DFT results

compound; space group; case; functional; result
monoclinic Ca2MnTaO6; P2_1/m; -; DFT (LDA); calculated band gap 0.0 eV
rhombohedral Mg2Rh3Ge2(10-11) surface; R-3m; 10.9 Å thin film; DFT (r2SCAN); work function 4.2 eV